Calculated properties

r2SCAN meta-GGA predicts that Ti2InB2 in P-6m2 has a formation energy from the elements of -0.80 eV/atom.

r2SCAN+rVV10 predicts that Ba3PdO in Pnma has a formation energy from the elements of -1.35 eV/atom.

r2SCAN meta-GGA gives Th2As2N in Cmcm a formation energy from the elements of -1.43 eV/atom.

r2SCAN+rVV10 gives Pb2(HF2)(PF6)F2 in #2 a formation energy from the elements of -2.63 eV/atom.

r2SCAN+rVV10 predicts that LuPS4 (lutetium thiophosphate) in #2 has a formation energy from the elements of -1.17 eV/atom.

DFT (PBE) predicts that La3Sb in #221 has a formation energy from the elements of -0.62 eV/atom.

DFT (PBE) predicts that KNi2S2 in #139 has a formation energy from the elements of -0.61 eV/atom.

r2SCAN meta-GGA gives CaTh2Cu3Si3 in P-6m2 a formation energy from the elements of -0.63 eV/atom.

r2SCAN meta-GGA gives ScCo2SiC in #63 a formation energy from the elements of -0.54 eV/atom.

r2SCAN meta-GGA gives CuScSe2 in #12 a formation energy from the elements of -1.29 eV/atom.

r2SCAN+rVV10 gives CsPd3Pb2 in #164 a formation energy from the elements of -0.31 eV/atom.

DFT (PBE) gives BaLaBi in #139 a formation energy from the elements of -0.78 eV/atom.

rev-vdW-DF2 predicts that K2CuCl3 (potassium trichlorocuprate(I)) in #63 has a formation energy from the elements of -1.59 eV/atom.

r2SCAN meta-GGA predicts that RaPdZn in P63/mmc has a formation energy from the elements of -0.46 eV/atom.

HSE06+D3 gives CdAl2Se4 (cadmium aluminum selenide) in #121 a formation energy from the elements of -0.90 eV/atom.

r2SCAN+rVV10 predicts that CsInZr2O6 in Immm has a formation energy from the elements of -2.95 eV/atom.

r2SCAN meta-GGA predicts that PtAlSi in F-43m has a formation energy from the elements of -0.80 eV/atom.

r2SCAN meta-GGA predicts that Cs4Rb6Cd2O7 in #2 has a formation energy from the elements of -1.16 eV/atom.

r2SCAN+rVV10 gives Tl8Sm7InSe16 in #12 a formation energy from the elements of -1.46 eV/atom.

r2SCAN meta-GGA predicts that BaY2Si3O10 in #11 has a formation energy from the elements of -3.44 eV/atom.

r2SCAN meta-GGA predicts that Cs2Pd2Pt in R-3m has a formation energy from the elements of -0.13 eV/atom.

r2SCAN meta-GGA predicts that PrPt2B in #180 has a formation energy from the elements of -1.01 eV/atom.

DFT (PBEsol) gives Y2Al5C5 in #187 a formation energy from the elements of -0.24 eV/atom.

r2SCAN meta-GGA predicts that Ta2Si (ditantalum silicide) in #140 has a formation energy from the elements of -0.61 eV/atom. Experimentally, it has a formation enthalpy of -30.7 kcal/mol, or -0.444 eV/atom (298 K).